Calculated properties

Sc6Li2CdGa3 in Immm by vdW-DF2 -> near-Fermi-level density of states (DOS, window half-width ≈ 0.4 eV) 0.824 states/eV per atom
Ga2Se2Te in R3m, on the lattice of Sb2Se2Te by r²SCAN+rVV10 -> near-Fermi-level density of states (DOS, window half-width ≈ 0.2 eV) 0.338 states/eV per atom